{"formula": "CdMo23Ir8", "sg": "I-4m2", "xc": "r2SCAN", "N(E) within ~0.4 eV of EF [states/eV per atom]": 0.926}
{"formula": "PtAu2Cu3", "sg": "C2/m", "case": "neutral Pt_Au defect (site 2 of 3), supercell size: 36 atoms", "xc": "r2SCAN", "mean outward relaxation of the nearest neighbours around the defect [angstrom]": -0.027, "largest host-atom relaxation distance [angstrom]": 0.048}
{"formula": "YScPd2", "sg": "Fm-3m", "case": "(110) face, thickness t = 4.8 Å", "xc": "vdW-DF3-opt1", "remark": "doubtful: it includes the strain energy of another functional's geometry", "surface energy σ [J m-2]": 1.2}
{"formula": "Sr6NiPt", "sg": "P312", "xc": "PBEsol", "Hill-averaged shear modulus GH [GPa]": 12.26, "Young's modulus (Voigt–Reuss–Hill average) [GPa]": 30.68, "Γ-point frequency of the computational cell's topmost phonon branch [cm-1]": 139.1, "ΔE_mix vs. P6322 Sr3Pt and P6322 Sr3Ni [meV atom⁻¹]": 0.657, "ν (Hill average)": 0.251, "polycrystalline longitudinal sound velocity [km/s]": 3.004}
{"formula": "TiRu2Ni3Al4", "case": "(110) slab, film thickness ~8 Å", "xc": "PBEsol", "calculated band-gap energy [eV]": 0.0}
{"formula": "BaAgBiSe3", "sg": "P21/m", "case": "(010) surface, 8.5 Å film", "xc": "WC", "conduction band minimum below the vacuum level [eV]": 3.3}
{"formula": "Co2AgAl3", "sg": "P4/mmm", "case": "(110) face, thickness t = 10.0 Å", "xc": "HSE06", "N(E) within ~0.2 eV of EF [states/eV per atom]": 0.326}
{"formula": "Cs4CdFeF8", "sg": "Cmmm", "xc": "HSE06", "largest atomic spin magnetic moment [μ_B]": 3.577, "ΔE_mix vs. I4/mmm Cs2CdF4 and I4/mmm Cs2FeF4 [meV atom⁻¹]": -1.602}
{"formula": "Mn5ZnGa2", "sg": "I4/mmm", "case": "(100) face, thickness t = 3.8 Å", "xc": "PBEsol", "remark": "doubtful", "N(E) within ~0.2 eV of EF [states/eV per atom]": 0.858, "degree of spin polarisation around EF [%]": -37.11, "largest atomic spin magnetic moment [μ_B]": 3.117}
{"formula": "Pt4SnGe3Se4", "sg": "P1", "xc": "PET-OMat-S (machine-learned potential)", "polycrystalline shear wave velocity [km/s]": 2.378, "Debye temperature derived from elastic moduli [K]": 292.3}
{"formula": "rhombohedral perovskite LaCuO3", "case": "Mo_Cu defect, 1-in-8 replacement", "xc": "r2SCAN", "N(E) within ~0.4 eV of EF [states/eV per atom]": 0.243}
{"formula": "H2AlCl5", "sg": "P1", "xc": "MACE-MPA-0+D3(BJ) (machine-learned potential)", "remark": "doubtful: it relaxed to a cell whose proportions differ from the given one's by over 8%", "V/N [Å3/atom]": 25}
{"formula": "Au8Ag", "sg": "I4/mmm", "case": "(110) face, thickness t = 6.1 Å", "xc": "LDA", "remark": "doubtful", "N(E) within ~0.2 eV of EF [states/eV per atom]": 0.296}
{"formula": "VWMo2Si8", "sg": "Cmm2", "case": "(010) surface, 3.9 Å film", "xc": "PBEsol+DMFT", "largest persistent d-electron local moment in the paramagnet [μ_B]": 0.550, "largest equal-time local magnetic moment of any d shell [μ_B]": 1.929, "mass enhancement m*/m": 1.127}
{"formula": "TaVO5", "sg": "P4/nmm", "case": "Ge_V defect, 1-in-4 replacement", "xc": "B3LYP", "remark": "doubtful: the moment doesn't fit the electron count, so bands are partly filled on this k-mesh", "calculated largest spacing between adjacent energy levels near the Fermi level [eV]": 2.988, "calculated energy gap between occupied and unoccupied states [eV]": 0.000, "total spin moment ms of the cell [μ_B]": 0.750, "largest atomic spin magnetic moment [μ_B]": 0.058}
{"formula": "RhPt2CuNi4", "sg": "I4/mmm", "xc": "r²SCAN+rVV10", "formation enthalpy [eV per atom]": -0.1}
{"formula": "ScSbSe2Te", "sg": "P1", "case": "neutral Se interstitial, 40-atom cell, from the pure elements", "xc": "r²SCAN+rVV10", "E_form [eV]": 1.1}
{"formula": "In2Ga3As3Sb2", "sg": "Imm2", "case": "(100) face, thickness t = 8.5 Å", "xc": "r²SCAN+SOC", "remark": "doubtful: it includes the strain energy of another functional's geometry", "surface energy σ [J m-2]": 0.5}
{"formula": "HgInPSe", "sg": "R3m", "case": "(11-20) face, thickness t = 6.3 Å", "xc": "HISS", "conduction band minimum below the vacuum level [eV]": 4.0}
{"formula": "Cu4Si2Te5Se", "sg": "P1", "xc": "HSE06", "formation enthalpy [eV per atom]": -0.2}
{"formula": "Sc5CO5", "sg": "C2/m", "case": "(100) surface, 9.4 Å film", "xc": "r2SCAN", "E_vac − EF [eV]": 2.0}
{"formula": "Ca2Rh4GaSn3", "sg": "C222", "case": "Pb_Sn defect (4-fold site), 1-in-9 replacement", "xc": "HISS", "N(E) within ~0.4 eV of EF [states/eV per atom]": 0.358}
{"formula": "Sc3IrO", "sg": "Cmcm", "case": "S_O defect, 1-in-6 replacement", "xc": "r2SCAN", "substitutional energy [eV]": 3.1}
{"formula": "Fe2CoPtB2", "sg": "Fmm2", "case": "(110) face, thickness t = 7.4 Å", "xc": "PET-OMat-S (machine-learned potential)", "surface energy σ [J m-2]": 2.0}
{"formula": "Ca4IrCu", "sg": "C2/c", "case": "neutral Ca_Cu defect, supercell size: 24 atoms", "xc": "r2SCAN", "mean outward relaxation of the nearest neighbours around the defect [angstrom]": 0.247, "largest host-atom relaxation distance [angstrom]": 0.548}
{"formula": "SnGe2", "sg": "I41/amd", "case": "(101) surface, 8.2 Å film, hydrogen-capped", "xc": "LDA", "conduction band minimum below the vacuum level [eV]": 4.4}
{"formula": "PtNi3Cu2Al4", "sg": "P3m1", "case": "(11-20) face, thickness t = 6.0 Å", "xc": "r2SCAN", "E_vac − EF [eV]": 4.7}
{"formula": "In5As2Sb3", "sg": "Cm", "case": "(010) face, thickness t = 4.5 Å", "xc": "r2SCAN", "⟨dNN⟩ [angstrom]": 2.663, "slab thickness between the outermost nuclei [angstrom]": 3.132, "smallest interatomic separation [angstrom]": 2.592}
{"formula": "Li2BaSrSb2", "sg": "P-3m1", "case": "(11-20) surface, 7.2 Å film", "xc": "r2SCAN", "surface energy σ [J m-2]": 0.7}
{"formula": "Sc6IrCo5", "sg": "Cmmm", "xc": "r2SCAN", "N(E) within ~0.4 eV of EF [states/eV per atom]": 0.479, "degree of spin polarisation around EF [%]": -11.53, "largest atomic spin magnetic moment [μ_B]": 1.143}
{"formula": "Ca2Hf3ZrIr4", "sg": "C222", "xc": "PBEsol", "N(E) within ~0.4 eV of EF [states/eV per atom]": 0.612, "ΔE_mix vs. I4/mmm CaHf2Ir2 and I4/mmm CaZr2Ir2 [meV atom⁻¹]": 0.686}
{"formula": "TaMoCuAl8", "sg": "Cm", "case": "neutral Vac_Al defect (next to 8 Al, 2 Cu and 2 Ta), 33-atom supercell, referenced to the pure elements", "xc": "HSE06", "remark": "doubtful: it includes the strain energy of another functional's geometry", "E_form [eV]": 1.7}